Task: estimate the PET-OMat-S (machine-learned potential) result for ordered MgS0.25Se0.25Te0.5 in R3m.
Answer: shear modulus (Hill average) 14.53 GPa, Young's modulus (Hill average) 38.81 GPa, elastic constant C11 61.09 GPa, elastic constant C12 28.94 GPa, elastic constant C13 25.02 GPa and elastic constant C33 74.14 GPa

Task: estimate the PET-OMat-S (machine-learned potential) result for Al3 Cu2 Ni1 in P-3m1.
Answer: shear modulus (Hill average) 44.63 GPa, Young's modulus (Hill average) 120.5 GPa, elastic constant C11 226.8 GPa, elastic constant C12 101.1 GPa, elastic constant C13 72.35 GPa and elastic constant C33 253.4 GPa

Q: What does MACE-MPA-0 (machine-learned potential) give for La3 Mg1 Y2 in P4/mmm?
A: The shear modulus (Hill average) is 16.81 GPa, the Young's modulus (Hill average) is 42.90 GPa, the elastic constant C11 is 53.52 GPa, the elastic constant C12 is 15.64 GPa, the elastic constant C13 is 28.47 GPa and the elastic constant C33 is 35.69 GPa.

Q: What does SevenNet-0 (machine-learned potential) give for Co1 Ir3 Sc6 Sn2 in I4mm?
A: The shear modulus (Hill average) is 26.23 GPa, the Young's modulus (Hill average) is 72.73 GPa, the highest zone-centre vibration of the computed cell is 213.4 cm⁻¹, the energy of mixing from Sc3Ir2Sn and Sc3Co2Sn in the P4/mmm structure is -1.954 meV/atom, the Poisson's ratio (Hill average) is 0.387 and the longitudinal speed of sound in a polycrystal is 4.106 km/s.